Computed values

| Formula | Case | Functional | Remark | Result |
|---|---|---|---|---|
| bare TiN(100) | reaction [C2H5S]* + Ru(EtCp)2 → EtCp* + [C2H5S]Ru(EtCp) (Ru(EtCp)2 = bis(ethylcyclopentadienyl)ruthenium) at a full inhibitor layer of diethyl sulfide (bound by Et2S → C2H5S* + C2H5*; 2.2 per nm²), 1.78 nm² cell, gas at 10 Pa | transition-state theory on rev-vdW-DF2//r2SCAN+rVV10 | not checked against measurements; an unconfirmed saddle; with estimated vibrations | Arrhenius activation energy at 250 °C, relative to the adsorbed state 1.50 eV; base-10 logarithm of the unimolecular rate constant from the adsorbed state in s⁻¹ at 250 °C -1.0; decadic logarithm of the reverse reaction rate constant, k in s⁻¹, at 250 °C 12.6; log10(forward TOF / s⁻¹) at 250 °C, without the back reaction -8.5 |
| W(110), with half a layer of O in threefold hollows (2×1) | MoCl5 adsorbed, 1.13 nm² cell | rev-vdW-DF2//r2SCAN+rVV10 | not checked against measurements | adsorption energy for molecular (undissociated) adsorption, negative if favourable -1.87 eV |
| amorphous HfO2 surface bearing 6.7 OH groups per nm² | (cyclopentadienyl)tris(dimethylamido)hafnium adsorbed on a full inhibitor layer of trimethoxy(phenyl)silane (bound by SiPh(OMe)3 + H* → SiC8H11O2* + CH4O; 2.5 per nm²), less one molecule per cell,, surface cell area 1.19 nm², p = 10 Pa | transition-state theory on optB88-vdW//r2SCAN+rVV10 | not checked against measurements; one patch of a glass that a learned potential made; the reference layer relaxed to a lower form; with estimated vibrations | log10 of the equilibrium fractional coverage by the intact molecule at 250 °C, ignoring reactions -2.8 |
| amorphous SiO2 surface bearing 4.1 OH groups per nm² | reaction [C6H5O3P]H* + MoO2Cl2 → [C6H5O3P]MoO2Cl* + HCl at a full inhibitor layer of phenylphosphonic acid (bound by PhPO3H2 + OH* → PC6H6O3* + H2O; 3.4 per nm²), less one molecule per cell,, supercell area of 1.45 nm² | r2SCAN+rVV10 | not checked against measurements; one patch of a glass that a learned potential made; the slab has a lower form | ΔE‡ relative to the separated reactants -0.39 eV; transition-state energy relative to the adsorbed state 0.99 eV |